DFT results

When Mg5TaO3N3 in No. 1 is calculated with r2SCAN, the volume per atom is 10 A^3/atom.
We ran r²SCAN+D4 on MoAsTe in No. 194 and found that its formation energy from the elements is -0.3 eV atom⁻¹.
When NbTc2Si in Fm-3m is calculated with PBE, the density is 8.97 g/cc, the decomposition energy ΔE_d (compound minus competing phases) is 48 meV per atom, the cohesive energy E_c is 6.77 eV atom⁻¹ and the Fermi-level density of states is 0.71 per eV per atom.
When ZrGeO4 in No. 13 is calculated with r2SCAN, the density is 6.08 g/cc, the decomposition energy ΔE_d (compound minus competing phases) is 61 meV per atom and the cohesive energy E_c is 6.23 eV atom⁻¹.